compound  symmetry  case  method  result
tantalum monophosphide  P-6m2  under biaxial strain of -2.25% in the (11-20) plane  DFT (PBE)  electronic density of states near the Fermi level (within about 0.2 eV) 0.157 states/eV per atom; mean Fermi speed 4.137 10⁵ m/s; energy relative to the unstrained structure 20.13 meV/atom; mean biaxial stress (tension positive) -8.850 GPa
SnGe2N4  Imma  under biaxial strain of -1% in the (001) plane  DFT (PBEsol)  lattice parameter along the a axis 5.950 Å; b lattice parameter 5.990 Å; length of lattice vector c 8.577 Å; mass per unit volume 6.954 g/cm³; mean nearest-neighbor separation 1.954 Å; shortest center-to-vertex distance in the N coordination polyhedron 1.880 Å